First-principles data

crystal; case; method; remark; harmonic vibrational wavenumber ν̃ [1/cm]
α-cristobalite SiO2(101) surface with 4.9 single silanol groups per nm²; "band of the Zn-O stretch of O bonded to Hf and Zn (mixed with the bend of OH bonded to Hf and Si; the lower in wavenumber of 2 such; one mode per cell) at the reacting site after the step Hf-O-H* + ZnEt2 → Hf-O-ZnEt* + C2H6 (earlier: HfCl4 binds at O-H and loses Cl as HCl, then H2O replaces the grafted group's Cl with OH, releasing HCl (three times)), cell area 1.6 nm²"; rev-vdW-DF2; "such values missed their lab check in r2SCAN+rVV10; the product may have lower forms; less sure, as it couples to atoms that were held"; 455